Computed values

GGA-PBEsol gives Fe$_{8}$MnNi (space group P3m1) a theoretical band gap E$_{g}$ of 0.00 eV.